First-principles data

We ran HSE06-D3(BJ)//r2SCAN+rVV10 on the reaction SiH3CH3(g) → SiH2CH3* + H* (dissociative adsorption) at the two atoms of one dimer (bare Ge and bare Ge) on clean Ge(001)-(2×1) under −1.5% biaxial strain (2.48 nm² cell) (remark: r2SCAN+rVV10 missed its lab check on barriers) and found that its activation barrier (from the adsorbed state) is 0.73 eV, its transition-state energy (relative to the separated reactants) is 0.11 eV, its reverse barrier is 1.79 eV and its overall barrier (largest rise from any state to a later one) is 0.73 eV.
We ran RPBE//r2SCAN+rVV10 on the ligand transfer F* + Al(C2H5)3 → C2H5* + AlF(C2H5)2, which hands C2H5 to a top Si atom (originally bonded to 3 O and 1 F) on a-SiO2 with 4.1 F/nm² (1.45 nm² cell) (remark: r2SCAN+rVV10 missed its lab check on barriers; a higher saddle may lie on the way; one patch of a glass that a learned potential made; the surface is metastable, as it has a lower form) and found that its activation barrier (from the adsorbed state) is 0.84 eV, its transition-state energy (relative to the separated reactants) is 1.49 eV and its reverse barrier (from the adsorbed products) is 1.43 eV.